Crystal  Symmetry  System  Theory  Result
C6Br4O6Ru2  C2/m  at 4 GPa  HSE06+D3  longest Br–neighbour distance in the first coordination sphere 2.539 angstrom; volume strain εV -17.90 %
AgSb2Br12  P-1  +2.4% biaxial strain in the (001) plane  r²SCAN+D3(BJ)  longest Br–neighbour distance in the first coordination sphere 2.771 angstrom; strain perpendicular to the (001) plane -2.249 %
monoclinic C10H10Br4  P2_1/c  at 4 GPa  r²SCAN+D3(BJ)  longest Br–neighbour distance in the first coordination sphere 1.982 angstrom; volume strain εV -15.60 %
monoclinic WCl3Br  C2/m  at 2 GPa  r²SCAN+D3(BJ)  longest Br–neighbour distance in the first coordination sphere 2.634 angstrom; volume strain εV -7.504 %